Computed values

| Crystal | Symmetry | System | Functional | Remark | ΔEf [eV per atom] | expt. |
|---|---|---|---|---|---|---|
| K2NiF4-type La2NiO4 | - | - | r2SCAN+rVV10 | doubtful: it includes the strain energy of another functional's geometry | -3.04 | - |
| cubic CrCd3 | No. 221 | - | LAK | not the ground state | 0.17 | - |
| orthorhombic AlNbRu2Co2 | No. 44 | - | PET-OMat-S (machine-learned potential) | - | -0.12 | - |
| monoclinic C12Cl8AuN5O3 | No. 5 | - | DFT-PBEsol | doubtful: it includes the strain energy of another functional's geometry | 0.05 | - |
| NaLiTa2O6 | R3 | R3 order with 50% unlike pairs | r2SCAN+D3(BJ) | - | -2.77 | - |
| trigonal BAl5N5Sb | No. 156 | - | rev-vdW-DF2 | - | -1.01 | - |
| GaAl2B2Sb5 | R3m | - | DFT-r2SCAN | - | 0.16 | - |
| orthorhombic B6NAs5 | No. 25 | - | DFT (LDA) | doubtful: it includes the strain energy of another functional's geometry | -0.01 | - |
| tetragonal ScPd5As | No. 123 | - | r2SCAN+rVV10 | - | -0.74 | - |
| tetragonal SrMoO3 | No. 140 | - | DFT-HSE06 | doubtful: it includes the strain energy of another functional's geometry | -2.40 | SrMoO3 (Pm-3m): formation enthalpy = -306 kcal/mol (298 K) |
| tetragonal Hf5Bi4 | No. 87 | - | DFT (LDA) | - | -0.20 | - |
| monoclinic CsAsH | No. 12 | - | PBEsol+D3(BJ) | doubtful: it includes the strain energy of another functional's geometry | -0.30 | - |
| monoclinic TiCr2MnO8 | No. 8 | - | N12 | doubtful: it includes the strain energy of another functional's geometry | -1.99 | - |
| tetragonal Hf2Ir2Co2InGa | No. 115 | - | r2SCAN+rVV10 | doubtful: it includes the strain energy of another functional's geometry | -0.49 | - |
| kesterite-type Cu2ZnSiS4 | - | - | PET-MAD-S 1.6 (machine-learned potential) | - | -0.71 | - |
| cubic Pb2AlNbO6 | No. 225 | - | revTPSS | - | -2.16 | - |
| orthorhombic La2SbSe | No. 74 | - | DFT-r2SCAN | - | -1.90 | - |
| hexagonal Cr3Ge | No. 194 | - | RPA@PBEsol | doubtful: it includes the strain energy of another functional's geometry | 0.02 | - |
| trigonal CaMgZn2Al2 | No. 164 | - | DFT-PBEsol | - | -0.18 | - |
| tetragonal Ru8Ag | No. 139 | - | DFT-PBEsol | - | 0.23 | - |
| monoclinic Mg2Hg2S3Se | No. 12 | - | DFT-PBEsol | doubtful | -0.73 | - |
| cubic Laves phase ZrZn2 | - | - | mBEEF | - | -0.33 | formation enthalpy = -148 kJ/mol (298 K) |
| Hf3Si | Cmcm | - | BEEF-vdW | - | -0.25 | - |
| monoclinic LaBiO2Te | No. 11 | - | MACE-MPA-0 (machine-learned potential) | - | -2.04 | - |